Simulation summary

InLiP₂Se₆ (C2); vdW-DF-cx; work function difference ΔΦ between the two faces of a free-standing layer 0.00 eV
TlOH (P2₁); rev-vdW-DF2; work function difference ΔΦ between the two faces of a free-standing layer 0.00 eV
RhTeCl (C2/m); r²SCAN+rVV10; work function difference ΔΦ between the two faces of a free-standing layer 0.00 eV
LiTlO (Pmmn); r²SCAN+rVV10; work function difference ΔΦ between the two faces of a free-standing layer 0.00 eV